Computed values

Compound	Space group	System	experiment	Method	Remark	Formation energy [eV/atom]
CdHgZn2Se4	P3m1	P3m1 order with 30% unlike pairs	-	GGA-PBEsol	-	-0.49
monoclinic HfTaN (hafnium tantalum nitride)	#6	Pm ordering, 50% unlike pairs	-	LDA	doubtful: it includes the strain energy of another functional's geometry	-1.40
monoclinic SRO	#12	-	-	TPSS	doubtful: it includes the strain energy of another functional's geometry	-1.81
orthorhombic Ge1 Hf3 O8	#38	-	-	revPBE	doubtful: it includes the strain energy of another functional's geometry	-2.75
monoclinic Al1 As5 Ga6 P2	#8	-	-	PBEsol+D3(BJ)	-	-0.32
trigonal SnPtSe4 (tin platinum selenide)	#156	-	-	PBE+D3(BJ)	-	-0.35
sulvanite-type copper tantalum sulfide	-	-	-	TPSS	-	-0.54
triclinic K4 O5 Te1	#2	-	-	GGA-PBE	doubtful: it includes the strain energy of another functional's geometry	-1.28
orthorhombic C1 Ge3 Hf1 Si3	#25	-	-	GGA-PBEsol	-	0.12
monoclinic In3V3N8 (indium vanadium nitride)	#6	-	-	GGA-PBEsol	-	-0.50
rhombohedral strontium orthotellurate	#148	-	-	GGA-PBEsol	-	-2.40
orthorhombic Ge2 O6 Sc1 Ta1	#25	-	-	GGA-PBEsol	-	-2.29
trigonal WTiC2 (tungsten titanium carbide)	#156	-	-	GGA-PBE	-	0.05
cubic Cl6 Cu1 In1 K1 Rb1	#216	-	-	r²SCAN	-	-1.58
Mg5HgO6	P2/m	-	-	MACE-MPA-0 (machine-learned potential)	-	-2.33
KLi7O4	P-43m	-	-	GGA-PBE	-	-1.55
inverse spinel Cd2SnO4	Imma	-	-	r2SCAN+rVV10	doubtful: it includes the strain energy of another functional's geometry	-1.60
tetragonal niobium pentoxide	#139	-	Nb2O5 (phase not stated): formation enthalpy = -455.2 kcal/mol (298 K, combustion calorimetry)	SevenNet-l3i5 (machine-learned potential)	-	-2.43
monoclinic Co4VZrSi4 (cobalt vanadium zirconium silicide)	#12	-	-	GGA-PBE	doubtful: it includes the strain energy of another functional's geometry	-0.54
monoclinic Ge1 Pb3 Sn1	#8	-	-	vdW-DF-cx	doubtful: it includes the strain energy of another functional's geometry	0.29
orthorhombic O2 Pb1 Te1 Ti1	#25	-	-	GGA-PBEsol	-	-1.53
orthorhombic C2 In1 Mg1 P2	#25	-	-	GGA-PBE	doubtful: it includes the strain energy of another functional's geometry	0.34
rhombohedral As1 Au1 Cl1 P1	#160	-	-	GGA-PBEsol	-	0.15
FeNiCl4	Cmmm	-	-	r²SCAN	-	-1.04
cubic K2MgPbO4 (potassium magnesium lead oxide)	#216	-	-	GGA-PBE	-	-1.32
MnNi2	I4/mmm	-	-	GGA-PBE	-	0.00
monoclinic Nb1 P1 S4	#8	-	-	GGA-PBEsol	doubtful: it includes the strain energy of another functional's geometry	-0.61
BiVS4	P2/m	-	-	LDA	doubtful: it includes the strain energy of another functional's geometry	-0.63
orthorhombic ordered Mg0.5Zn0.5SnH3	#38	-	-	SCAN	doubtful: it includes the strain energy of another functional's geometry	0.28
monoclinic ZrTa2C3 (zirconium tantalum carbide)	#11	-	-	LDA	doubtful: it includes the strain energy of another functional's geometry	-0.78
Au3Ag4In5	Cm	-	-	GGA-PBEsol	-	-0.09
Pb2SSe	C2/m	-	-	GGA-PBEsol	-	-0.54